DFT-PBEsol run on K (Im-3m), +2% biaxial strain in the (001) plane finished: ρ_ph(300 K) in the ab plane = 6.387 micro-ohm cm, c-axis ρ_e-ph at 300 K = 6.674 micro-ohm cm, λ_ep = 0.140, 300 K electron mean free path = 34.23 nm [experiment: unstrained K (Im-3m): resistivity = 6.15 μΩ cm (DC), electron–phonon coupling constant = 0.13 (empirical, from tunnelling, Tc and specific heat); unstrained K (bcc, Im-3m): resistivity = 7 μΩ cm]